DFT results

Formula	Symmetry	Case	Method	Result
AlHf4N3	P6_3/mmc	-	r2SCAN	surface energy of the most stable facet and termination in the N-rich limit 1.90 J/m²; work function Φ for the most stable facet and termination at the N-rich limit 3.09 eV
La4ZrN4	R-3m	-	r2SCAN	surface energy of the most stable facet and termination in the N-rich limit 0.60 J/m²; work function Φ for the most stable facet and termination at the N-rich limit 3.67 eV
Y2HfN	Immm	-	r2SCAN	surface energy of the most stable facet and termination in the N-rich limit 0.99 J/m²; work function Φ for the most stable facet and termination at the N-rich limit 2.85 eV
ScZrN2	P4/mmm	-	r2SCAN	surface energy of the most stable facet and termination in the N-rich limit 1.55 J/m²
ScHf4N4	I4/m	-	r2SCAN	surface energy of the most stable facet and termination in the N-rich limit 1.67 J/m²; work function Φ for the most stable facet and termination at the N-rich limit 2.78 eV
Zr4BN3	R-3m	rich: N	r2SCAN	surface energy of the most stable facet and termination in the N-rich limit 1.49 J/m²
V3GeN	Cmcm	-	r2SCAN	surface energy of the most stable facet and termination in the N-rich limit 1.40 J/m²; work function Φ for the most stable facet and termination at the N-rich limit 4.21 eV
CdTi3N2	P6_3/mmc	-	r2SCAN	surface energy of the most stable facet and termination in the N-rich limit 0.71 J/m²; work function Φ for the most stable facet and termination at the N-rich limit 4.47 eV
Zr4Re2N	Fd-3m	-	r2SCAN	surface energy of the most stable facet and termination in the N-rich limit 1.53 J/m²
Sc8ZrN6	C2/m	rich: N	r2SCAN	surface energy of the most stable facet and termination in the N-rich limit 1.35 J/m²; work function Φ for the most stable facet and termination at the N-rich limit 2.40 eV
Y3Zr2N4	C2/m	-	r2SCAN	surface energy of the most stable facet and termination in the N-rich limit 1.26 J/m²
Ti4CN3	R-3m	-	r2SCAN	surface energy of the most stable facet and termination in the N-rich limit 1.57 J/m²; work function Φ for the most stable facet and termination at the N-rich limit 3.04 eV